{"formula": "amorphous SiO2 with a surface Si-CH3 density of 4.1 nm⁻²", "case": "C atom (in a molecule with no bond to the surface; bonded to O and 2 C; one of 2 alike) of intact adsorbed hexafluoroacetylacetone (enol), areal coverage of 0.69 per square nanometer", "xc": "HSE06 ΔSCF on r²SCAN+rVV10 geometries", "remark": "not checked against measurements; one small patch, and a learned potential made the glass; at best metastable, as a reacted form is lower", "ΔE_B(C 1s) vs. C bonded to O and 2 C in Hhfac(g) (heavy-neighbor distances 1.23, 1.43 and 1.54 Å) [eV]": -1.37}
{"formula": "(2×1)-reconstructed Si(100) surface with each dimer atom capped by one Cl", "case": "C atom (in CH2O2; bonded to H and 2 O, and to Si of the surface) of reacted HCOOH (inserted into a surface Si-Si bond), areal coverage of 0.85 per square nanometer", "xc": "r²SCAN ΔSCF on r²SCAN+rVV10 geometries", "remark": "not checked against measurements; other products may be lower", "C 1s core-level shift relative to C bonded to H and 2 O in gas-phase HCOOH [eV]": -3.25, "initial-state part of the C 1s shift (relative to C bonded to H and 2 O in gaseous HCOOH) [eV]": 0.06, "final-state (screening) part of the C 1s shift (relative to C bonded to H and 2 O in gaseous HCOOH) [eV]": -3.31}
{"formula": "clean Mo(110)", "case": "C atom (bonded to 2 O and C, and to Mo of the surface) of intact adsorbed acetic acid, areal coverage of 0.89 per square nanometer", "xc": "r²SCAN ΔSCF on r²SCAN+rVV10 geometries", "remark": "not checked against measurements", "ΔBE(C 1s) vs. C bonded to 2 O and C in AcOH(g) after adding Φ of the adsorbate-free surface [eV]": -4.04, "ΔBE_initial(C 1s) vs C bonded to 2 O and C in gas-phase AcOH (adsorbate-free surface WF added) [eV]": 0.04, "final-state contribution ΔE_final to the C 1s BE shift from C bonded to 2 O and C in gaseous AcOH (vacuum-referenced by adding the adsorbate-free surface's work function) [eV]": -4.08}
{"formula": "hydroxyl-covered monoclinic HfO2(-111) with OH densities of 2.3 nm⁻² (terminal) and 2.3 nm⁻² (bridging)", "case": "C atom (bonded to H, N and C, and to Hf of the surface) of intact adsorbed pyrrole, areal coverage of 0.76 per square nanometer", "xc": "PBEsol ΔSCF on r²SCAN+rVV10 geometries", "remark": "not checked against measurements", "core-level C 1s binding-energy shift (relative to C bonded to H, N and C in gaseous pyrrole) [eV]": -0.64}
{"formula": "Ru(0001), with a full layer of H in fcc hollows", "case": "C atom (in C6H16N, which has no bond to the surface; bonded to 3 H and C; one of 3 alike) of reacted NEt3 (turned into C6H16N (with H from the slab, with no bond to the surface)), coverage 0.99 per nm²", "xc": "RPBE ΔSCF on r²SCAN+rVV10 geometries", "remark": "not checked against measurements; other products may be lower; the hole is probably overscreened in this small cell; a charge-transfer final state, so the main line may lie higher", "core-level C 1s binding-energy shift (relative to C bonded to 3 H and C in gaseous NEt3, after adding the adsorbate-free surface's work function) [eV]": 0.72}
{"formula": "bare α-Al2O3(0001)", "case": "C atom (bonded to 3 H and N; one of 4 alike) of intact adsorbed Zr(NEtMe)4, coverage 0.73 per nm²", "xc": "PBEsol ΔSCF on r²SCAN+rVV10 geometries", "remark": "not checked against measurements", "C 1s core-level shift with respect to C bound to 3 H and N in gaseous Zr(NEtMe)4 [eV]": -0.23}
{"formula": "(0001) face of beta-Si3N4 bearing 6.0 NH2 and 6.0 NH species per square nanometre", "case": "C atom (bonded to 3 H and O; one of 4 alike) of intact adsorbed Hf(OMe)4, areal coverage of 0.67 per square nanometer", "xc": "r²SCAN ΔSCF on r²SCAN+rVV10 geometries", "remark": "not checked against measurements", "C 1s binding energy shift relative to C bonded to 3 H and O in gas-phase Hf(OMe)4 [eV]": -1.55, "initial-state part of the C 1s shift (relative to C bonded to 3 H and O in gaseous Hf(OMe)4) [eV]": -0.51, "final-state (screening) part of the C 1s shift (relative to C bonded to 3 H and O in gaseous Hf(OMe)4) [eV]": -1.04}
{"formula": "bare Rh(111)", "case": "C atom (bonded to 2 O and C) of intact adsorbed acetic acid, coverage 1.01 per nm²", "xc": "r²SCAN ΔSCF on r²SCAN+rVV10 geometries", "remark": "not checked against measurements", "ΔBE(C 1s) vs. C bonded to 2 O and C in AcOH(g) after adding Φ of the adsorbate-free surface [eV]": -2.42, "ΔBE_initial(C 1s) vs C bonded to 2 O and C in gas-phase AcOH (adsorbate-free surface WF added) [eV]": 1.58, "final-state contribution ΔE_final to the C 1s BE shift from C bonded to 2 O and C in gaseous AcOH (vacuum-referenced by adding the adsorbate-free surface's work function) [eV]": -4.00}
{"formula": "Ir(111) surface with a 1/4 ML (2×2) oxygen overlayer in fcc hollow sites", "case": "C atom (in C5H4N; bonded to H, N and C) of reacted pyridine (split into C5H4N (on Ir and O) and H (on Ir)), areal coverage of 0.98 per square nanometer", "xc": "r²SCAN ΔSCF on r²SCAN+rVV10 geometries", "remark": "not checked against measurements; other products may be lower", "core-level C 1s binding-energy shift (relative to C bonded to H, N and C in gaseous pyridine, after adding the adsorbate-free surface's work function) [eV]": -0.99, "initial-state part of the C 1s shift (relative to C bonded to H, N and C in gaseous pyridine, after adding the adsorbate-free surface's work function) [eV]": 1.40, "final-state (screening) part of the C 1s shift (relative to C bonded to H, N and C in gaseous pyridine, after adding the adsorbate-free surface's work function) [eV]": -2.39}
{"formula": "OH-terminated amorphous InGaZnO4 (6.9 OH nm⁻²)", "case": "C atom (in C5HF6O2; bonded to 3 F and C; one of 2 alike) of reacted hexafluoroacetylacetone (enol) (split into C5HF6O2 (on Ga) and H (on O)), areal coverage of 0.86 per square nanometer", "xc": "HSE06 ΔSCF on r²SCAN+rVV10 geometries", "remark": "not checked against measurements; one small patch, and a learned potential made the glass; the surface is metastable, as it has a lower form; other products may be lower; less sure, as electrons probably drifted into a level that the hole pulls down", "C 1s core-electron binding energy shift (ΔCEBE) relative to isolated Hhfac (C attached to 3 F and C, bonds to non-H atoms of 1.32, 1.34, 1.35 and 1.54 Å) [eV]": -1.16}